DFT results

Ag4TeS [Imma, orthorhombic] | r2SCAN meta-GGA | DOS at the Fermi level (SOC included) 0.011 per eV per atom
FrMo2O6 [Fd-3m, cubic] | r²SCAN+U | DOS at the Fermi level (SOC included) 0.09 per eV per atom
MgTa5C6 [C2/m, monoclinic] | r2SCAN meta-GGA | DOS at the Fermi level (SOC included) 0.23 per eV per atom | E_coh (SOC) 7.65 eV per atom
Ba2HgSn [Fm-3m] | r2SCAN meta-GGA | DOS at the Fermi level (SOC included) 0.003 per eV per atom
AlCr2Te4 [Fd-3m] | r²SCAN+rVV10 | DOS at the Fermi level (SOC included) 0.35 per eV per atom
Bi2CuRhO6 [P21/c, monoclinic] | r2SCAN meta-GGA | DOS at the Fermi level (SOC included) 0.34 per eV per atom
BaPt6Sb4 [I-42m, tetragonal] | r2SCAN meta-GGA | DOS at the Fermi level (SOC included) 0.42 per eV per atom
Ti4AuC2S [P-6m2, hexagonal] | r2SCAN meta-GGA | DOS at the Fermi level (SOC included) 0.62 per eV per atom
Sc6Au5Ga [Cmmm, orthorhombic] | r2SCAN meta-GGA | DOS at the Fermi level (SOC included) 0.55 per eV per atom
BaRhSn5 [P4/mmm, tetragonal] | r2SCAN meta-GGA | DOS at the Fermi level (SOC included) 0.27 per eV per atom
HfTiIn2 [P4/mmm, tetragonal] | r2SCAN meta-GGA | DOS at the Fermi level (SOC included) 0.51 per eV per atom
Cu7Te4 [P-3m1, trigonal] | r2SCAN meta-GGA | DOS at the Fermi level (SOC included) 0.25 per eV per atom
YRhIrGa2 [I-4m2, tetragonal] | r2SCAN meta-GGA | DOS at the Fermi level (SOC included) 0.41 per eV per atom
Sc4Bi2SbAs [P2/m, monoclinic] | r²SCAN+rVV10 | DOS at the Fermi level (SOC included) 0.17 per eV per atom
SrHfSb2 [R-3m, rhombohedral] | r²SCAN+rVV10 | DOS at the Fermi level (SOC included) 0.18 per eV per atom
Mn2Au6In [C2/m] | r2SCAN meta-GGA | DOS at the Fermi level (SOC included) 0.34 per eV per atom